- hexagonal lanthanum oxide, hafnium dopant on a lanthanum site paired with a strontium dopant on a lanthanum site, charge +1, spin 1/2, about C1 symmetry, nucleus: La with 7 O at 2.34 to 2.80 Å, 2.8 Å from the atom with the most spin: r²SCAN on HSE06 geometries (remark: a lower, rearranged state exists; the isotropic part lacks core polarization) A_iso(¹³⁹La) -21.6 MHz, ¹³⁹La dipolar hyperfine term A_dip (A∥ = A_iso + 2A_dip) -1.30 MHz